{"formula": "diffusion of Mn along the Σ11 (113)[1-10] symmetric tilt GB in fcc Ir", "xc": "RPBE", "remark": "the same calculation in r2SCAN missed its lab check", "ΔE for moving the solute from its most stable bulk Ir site to the segregation site (negative = downhill) [eV]": -0.07}
{"formula": "N diffusion along the coherent interface of Ir(111) with Ru(0001)", "case": "domain matching at 1:1 surface unit cells, 0° twist, Ru carrying strains of 0.5% and 0.5%", "xc": "DFT-r2SCAN", "remark": "this method missed its lab check; an idealized interface", "ΔE for moving the solute from its most stable bulk Ir site to the segregation site (negative = downhill) [eV]": -0.74}